We ran PET-OMAD-S (machine-learned potential) on tetragonal Sr₂OTe (P4/nmm, no. 129) and found that its bulk modulus B is 45 GPa.

When monoclinic In₈Pb₃ intermetallic (C2/m, no. 12) is calculated with PET-OMAD-S (machine-learned potential) (remark: doubtful: it relaxed to a cell whose proportions differ from the given one's by over 8%), the bulk modulus B is 41 GPa.

When tetragonal Sr₃Mg₄Y intermetallic (P4/mmm, no. 123) is calculated with WC, the bulk modulus B is 26 GPa.

We ran PET-OMat-S (machine-learned potential) on orthorhombic NiAu₂Cu₅ intermetallic (Pmmm, no. 47) and found that its bulk modulus B is 146 GPa.

We ran GGA-PBEsol on tetragonal SrAu₃Ga intermetallic (P4/nmm, no. 129) and found that its bulk modulus B is 81 GPa.

When hexagonal tantalum molybdenum carbide TaMoC₂ (P6̄m2, no. 187) is calculated with HSEsol, the bulk modulus B is 363 GPa.

When orthorhombic ordered SnS₀.₇₅Te₀.₂₅ (Cmmm, no. 65) is calculated with PET-MAD-S 1.6 (machine-learned potential), the bulk modulus B is 49 GPa.

We ran HSE on CdSc4Ir2 (R-3m) and found that its bulk modulus B is 115 GPa.

We ran r²SCAN on MgPd6Ga (P4/mmm) and found that its bulk modulus B is 157 GPa.

We ran PET-MAD-S 1.6 (machine-learned potential) on orthorhombic Ti₅In₃ intermetallic (Cmmm, no. 65) (using the Ti₅Mg₃ cell parameters) and found that its bulk modulus B is 94 GPa.

When orthorhombic manganese copper boride MnCu₂B₄ (Immm, no. 71) is calculated with MACE-MPA-0 (machine-learned potential) (remark: doubtful: it relaxed to a cell whose proportions differ from the given one's by over 8%), the bulk modulus B is 127 GPa.

When tetragonal lithium cadmium indium telluride LiCd₂InTe₄ (I4̄2m, no. 121) is calculated with GGA-PBEsol, the bulk modulus B is 32 GPa.